AlMnCrSb (space group P2_1) by PET-OMat-S (machine-learned potential) => compression modulus 115 GPa
WN2(11-20) surface (space group P-6m2), 5.8 Å film by HSEsol => work function 3.9 eV